crystal	case	functional	remark	result
a Si dangling bond (backed by two Si and one O) near the interface of HfO2/SiO2 on Si(001) (model 2)	0.5 Å into the Si from interface 1, the upper (001) face of Si against SiO2, total charge +1, reaction: Si-H + H on an anion → bare Si + H2	HISS	one path at one site in one model; the reactants have a lower arrangement; the same calculation in HSE06 missed its lab check	initial-state energy relative to the isolated neutral dangling bond, gas-phase H2 and a hole at the Si valence-band maximum -0.62 eV
Si dangling bond backed by two O and one Si near the SiO2/Si(110) interface	1.4 Å into the amorphous SiO2 from interface 1, total charge +1, reaction: Si-H + H in a bond of the channel → bare Si + H2	hybrid DFT (HSE06)	one path at one site in one model; this method missed its lab check	initial-state energy relative to the isolated neutral dangling bond, gas-phase H2 and a hole at the Si valence-band maximum -0.87 eV; transition-state energy ETS referenced to an isolated neutral DB, H2(g) and a hole at the silicon valence band edge 0.58 eV; final-state energy relative to the isolated neutral dangling bond, gas-phase H2 and a hole at the Si VBM -0.66 eV
Si2N2O on Si(001)	Si dangling bond (backed by three Si, a centre of the Pb family) near the interface, 0.8 Å into the Si from interface 1, total charge +1, reaction: Si-H + H on an anion → bare Si + H2	hybrid DFT (HSE06)	one path at one site in one model; the H2 is bound to the site; this method missed its lab check	initial-state energy relative to the isolated neutral dangling bond, gas-phase H2 and a hole at the Si valence-band maximum -0.04 eV; transition-state energy ETS referenced to an isolated neutral DB, H2(g) and a hole at the silicon valence band edge 0.52 eV; final-state energy relative to the isolated neutral dangling bond, gas-phase H2 and a hole at the Si VBM 0.12 eV
a Si dangling bond (backed by three Si) near the interface of Al2O3 on Si(001)	0.9 Å into the Si from interface 1, the upper (001) face of Si against Al2O3, total charge +1, reaction: Si-H + H in a bond of the channel → bare Si + H2	hybrid DFT (HSE06)	one path at one site in one model; an end point may not be fully relaxed; the path dips below its start; this method missed its lab check	initial-state energy relative to the isolated neutral dangling bond, gas-phase H2 and a hole at the Si valence-band maximum -0.05 eV